Computed values

## a-InGaZnO4 (cooling rate 3 K/ps), Ga atom (neighbours O at 1.83, 1.90, 1.95 and 2.05 Å; H at 1.70 Å; nearest metal Zn at 2.90 Å; 1.7 Å from the defect) at interstitial H (charge -1; as H on metal; nearest metals Ga at 1.7 Å, Zn at 1.9 Å, Ga at 2.4 Å, Ga at 2.6 Å and Ga at 3.2 Å)
HSE06 on r2SCAN geometries results
remark: such values missed their lab check; a learned potential made the glass; usually not the lowest form at this charge
C_Q (e²qQ/h) of ⁷¹Ga: 10.6 MHz
asymmetry ηQ of the quadrupole coupling tensor: 0.68

## amorphous InGaO_x (In/Ga = 1/1), Ga atom (bonded to 4 O; 3.67 Å from the defect) at an O vacancy (charge +2; the missing O was bonded to 2 In and 1 Ga; nearest metals In at 2.1 Å, Ga at 2.5 Å, In at 2.6 Å, In at 3.2 Å and In at 3.3 Å)
HSE06 on r2SCAN geometries results
remark: such values missed their lab check; a learned potential made the glass; includes a lasting rearrangement of the glass
C_Q (e²qQ/h) of ⁷¹Ga: 8.2 MHz